{"compound": "Zr2InAl", "space_group": "P4/mmm", "method": "HISS", "density of electronic states g(E) within roughly 0.2 eV on either side of the Fermi level [states/eV per atom]": 0.511, "average electron speed at the Fermi level [10⁵ m/s]": 5.167}